First-principles data

Task: estimate the scalar-relativistic r2SCAN result for the molybdenum–antimony neutral-atom pair in isolation (spin-polarized (unrestricted), lowest state found).
Answer: expectation value of the total spin-squared operator S² at r = 0.8 Å 0.75, expectation value of the total spin-squared operator S² at r = 0.9 Å 0.75, expectation value of the total spin-squared operator S² at r = 1 Å 0.75, expectation value of the total spin-squared operator S² at r = 1.1 Å 0.75, expectation value of the total spin-squared operator S² at r = 1.2 Å 0.75 and expectation value of the total spin-squared operator S² at r = 1.3 Å 0.75

Q: What does LAK with a full core hole on r2SCAN geometries give for an O atom (of a hydroxyl; neighbours Zn at 1.97 Å (which has 4 O), Zn at 2.06 Å (4 O), Zn at 2.46 Å (5 O); H at 1.024 Å; 1.02 Å from the defect) at interstitial H (charge +1; as a hydroxyl; nearest metals Zn at 2.2 Å, Zn at 2.3 Å, In at 2.4 Å, Zn at 2.8 Å and In at 2.9 Å) in amorphous ternary oxide containing indium and zinc in a mole ratio of 1 to 1 (remark: such values missed their lab check; a learned potential made the glass)?
A: The O K-edge absorption onset shift relative to the same atom without the defect is 1.35 eV and the shift in the center of gravity of the O K-edge absorption relative to the same atom without the defect is 1.09 eV.

Task: estimate the HSE06 ΔSCF on r2SCAN+rVV10 geometries result for an O atom (in C6H15O3Si; bonded to C and Si; one of 3 alike) of the adsorbed product of the step Si-H* + Si(OEt)4 → Si-Si(OEt)3* + EtOH on H-terminated Si(100)-(2×1) (one H per dimer atom) (coverage = 0.85/nm2) (remark: not checked against measurements; the product may have lower forms).
Answer: O 1s binding energy shift vs. O bound to C and Si in gaseous Si(OEt)4 -1.01 eV

Task: estimate the DFT-LDA result for wurtzite AlN with Ca on 16.7% of the cation sites and Sn on 16.7% of the cation sites (stress-free, one quasi-random Al32Ca8Sn8N48 cell) (remark: the same calculation in r2SCAN+rVV10 missed its lab check).
Answer: optical dielectric constant normal to the c-axis 5.34 and extraordinary component of the high-frequency dielectric tensor, E ∥ c 5.55

Task: estimate the r²SCAN result for B2 MgTl (space group Pm-3m) (r²SCAN geometry).
Answer: ρλ at constant λ 8.84 ×10⁻¹⁶ Ω m²

Q: What does rev-vdW-DF2 give for the reaction Ti(CH3CH(CH3)OH)(CH3CH(CH3)O)(NH2)* → Ti(CH3CH(CH3)O)(NH2)* + CH3CH(CH3)OH* on N/Ti-terminated TiN(100)?
A: The Ti–O distance in the transition state, breaking bond is 2.92 Å, the rigid-slab imaginary frequency at the first-order saddle point, given as a positive number is 65 cm^-1, the net Bader charge of the adsorbate at the transition state is 0.00 e and the change in forward activation energy on including zero-point energy is -0.03 eV.

Task: estimate the r²SCAN result for Si vacancy in Pd2Si (space group P-62m) (site of multiplicity 2 and symmetry -6..) (remark: the crystal distorts easily, so it may depend on the cell).
Answer: relaxation volume in a 108-site supercell -1.9 Å³

Task: estimate the r2SCAN+rVV10//rev-vdW-DF2 result for Ru(cymene)(chd) adsorbed on Ru(0001) precovered with 5.0 H per nm² (1.59 nm² cell, chd: 1,3-cyclohexadiene, cymene: p-cymene) (remark: the same calculation in rev-vdW-DF2 missed its lab check on clean surfaces; the search may have missed a lower arrangement of the layer).
Answer: adsorption energy ΔE_ads (exothermic negative) -2.20 eV and ΔΔE_ads vs. clean surface (positive = weaker binding) 0.14 eV

Task: estimate the r2SCAN+rVV10 result for polar orthorhombic (Pca21) HfO2 with Lu on 18.8% of the cation sites and compensating vacancies on 4.69% of the O sites (zero external stress, random alloy modelled by one Hf26Lu6O61 SQS) (remark: the polar phase is strongly distorted; a more distorted form of the stress-free polar phase is lower).
Answer: average Born effective charge of Lu 3.83 e, average Born effective charge of Hf 5.10 e and average Born effective charge of O -2.55 e

Q: What does transition-state theory on ωB97M-V give for the gas-phase reaction ZnBr2 + H2O → ZnBr(OH) + HBr (remark: not checked against measurements; the saddle lies below the separated products; the barrier from the reactants' complex may be much higher)?
A: The log10 of the rate per molecule in s⁻¹ at a co-reactant partial pressure of 100 Pa and 200 °C is -4.0, the log10 of the rate per molecule in s⁻¹ at a co-reactant partial pressure of 100 Pa and 300 °C is -2.6 and the log10 of the rate per molecule in s⁻¹ at a co-reactant partial pressure of 100 Pa and 400 °C is -1.5.

Task: estimate the HSE06 ΔSCF on r2SCAN+rVV10 geometries result for an N atom (in C2H11AlHfN3; bonded to H, Al and Hf; donating an H bond to N) of the adsorbed product of the step Hf-N-H* + AlMe3 → Hf-N-AlMe2* + CH4 (earlier: HfCl4 binds at N-H and loses Cl as HCl, then NH3 replaces the grafted group's Cl with NH2, releasing HCl (three times)) on β-Si3N4(0001) with 6.0 NH2 and 6.0 NH per nm² (coverage 0.67 per nm²) (remark: its lab check passed, but had no case like this; the product may have lower forms).
Answer: nitrogen 1s ionisation energy referred to the adsorbate-free surface's vacuum level after calibration against a single measured line 399.36 eV and binding energy offset of the nitrogen 1s photoemission peak from the substrate's own peak -1.08 eV

Task: estimate the PBE0-D3(BJ)//ωB97X-D3(BJ) result for electron-impact dissociative attachment of AlH3(OH2) gas forming AlH2(OH2) and H⁻ (remark: not checked against measurements).
Answer: E_th (thermochemical, 0 K) 2.92 eV

Task: estimate the r2SCAN on HSE06 geometries result for a W-on-Hf substitution (W(Hf)) in monoclinic HfO2 (charge +1, spin 1/2, about C1 symmetry, nucleus: W with 7 O at 1.91 to 2.21 Å, part of the defect and with the most spin) (remark: transition-metal guests' couplings missed their lab check; the orbital term is left out, and may be large; the isotropic part lacks core polarization; in a test radical the isotropic part was over 25% off the all-electron value).
Answer: anisotropic ¹⁸³W hyperfine coupling constant b (A∥ = a + 2b) 33.7 MHz

Q: What does r²SCAN give for a Ga-on-Ti substitution (Ga(Ti)) in macedonite (PbTiO3) (remark: this charge state isn't settled)?
A: The Bader charge of the Ga atom in charge state +1 is 1.99 e.

Q: What does HSE06 on r2SCAN geometries give for an In atom (neighbours O at 2.09, 2.10, 2.10, 2.14 and 2.23 Å; nearest metal Zn at 2.93 Å; 3.35 Å from the defect) at interstitial H (charge 0; as H on metal; nearest metals Zn at 1.8 Å, Ga at 3.1 Å, Zn at 3.2 Å, In at 3.2 Å and In at 3.3 Å) in amorphous InGaZnO4 of low density (5.24 g/cm³) (remark: a learned potential made the glass; this form is never the stable one in HSE06)?
A: The s-projected atomic spin population (PAW sphere) is -0.001 electrons, the α minus β p-electron population in the atom's PAW sphere is -0.001 electrons and the d contribution to the atomic spin moment inside the PAW sphere is 0.000 electrons.

Q: What does PBEsol ΔSCF on r2SCAN geometries give for an O atom (bonded to 2 Hf at 1.91 to 1.97 Å with an angle of 135°; 4.7 Å into the amorphous HfO2 from the electrode's outer plane) in a stack of amorphous layers of HfO2 and SiO2 between TiN(001) contacts with 1.7 × 10¹⁴ cm⁻² of additional oxygen (remark: atoms' shifts narrowly missed their lab check; one small model of the interface; the oxide's binding energies are probably too high)?
A: The E_B(O 1s) relative to E_F, calibrated to one measured peak is 530.89 eV.

Q: What does scalar-relativistic r2SCAN give for the yttrium–cadmium neutral-atom pair in isolation (lowest-energy state found, zero impact parameter, as a function of c.m. collision energy) (remark: not checked against measurements)?
A: The minimum approach distance at an energy of 1000 eV is 0.687 Å and the minimum approach distance at an energy of 3000 eV is 0.4841 Å.

Task: estimate the r²SCAN result for AlN (wurtzite), Li content 2.08% and Hf content 4.17% of cation sites (zero external stress, random alloy modelled by one Al45Hf2LiN48 SQS) (remark: not checked against measurements).
Answer: a 3.133 Å and lattice constant c 4.989 Å

Task: estimate the r²SCAN result for an O atom (bonded to 2 In and 1 Ga; 2.66 Å from the defect) at an O vacancy holding one H (charge +1; as H on metal; the missing O was bonded to 1 In and 2 Ga; nearest metals Ga at 1.8 Å, In at 2.1 Å, Ga at 2.8 Å, Ga at 3.2 Å and Ga at 3.2 Å) in amorphous mixed oxide of indium, gallium and zinc in the atomic proportions 1:3:2 (remark: such values missed their lab check; a learned potential made the glass).
Answer: C_Q(¹⁷O) 6.16 MHz and electric field gradient asymmetry parameter 0.72

Task: estimate the scalar-relativistic r2SCAN result for the sodium–cadmium neutral-atom pair in isolation (lowest-energy electronic solution found).
Answer: energy of the highest occupied orbital at an internuclear distance of 1.1 Å -3.51 eV, energy of the highest occupied orbital at an internuclear distance of 1.2 Å -3.17 eV, energy of the highest occupied orbital at an internuclear distance of 1.3 Å -2.95 eV, energy of the highest occupied orbital at an internuclear distance of 1.4 Å -2.81 eV, energy of the highest occupied orbital at an internuclear distance of 1.5 Å -2.69 eV and energy of the highest occupied orbital at an internuclear distance of 1.6 Å -2.90 eV

Q: What does r²SCAN give for Rh (space group Fm-3m) (under a constant hydrostatic tension of 2 GPa, in tension along [111], other stresses relaxed, stress and strain counted from the hydrostatic state) (remark: not checked against measurements; run without spin, though a magnetic state lies lower at the highest stress; in r2SCAN an instability sets in before the peak)?
A: The ideal tensile strength (ITS, first local maximum in true stress) is 38.0 GPa and the engineering strain at the peak of the tensile stress–strain curve is 20 %.

Task: estimate the rev-vdW-DF2 result for atomic C on the stepped Mo(321) surface (C at its most stable site, 1.8 atoms/nm²).
Answer: C z-coordinate relative to the top atoms of the clean slab (positive towards vacuum) 0.07 Å, d_min(C–Mo) 2.07 Å and C Bader charge -1.13 e

Task: estimate the r²SCAN result for the Mo-H pair (Mo on Al's site and interstitial H) in Al (space group Fm-3m) (108-site cell, d_pair = 1.77 Å, 3 host neighbors in common, CN(H–Al) = 3) (remark: not checked against measurements).
Answer: binding energy E_b (positive values indicate an attractive interaction) 0.092 eV

Task: estimate the r²SCAN result for a substitutional Nb atom (Nb(Au)) in Au (space group Fm-3m) (remark: the same calculation in PBEsol missed its lab check).
Answer: defect relaxation volume 0.6 Å³, slope of the defect formation energy versus biaxial strain in the (111) plane (tensile positive) -3 meV/% and formation energy change per unit tensile strain under [100] uniaxial stress 0 meV/%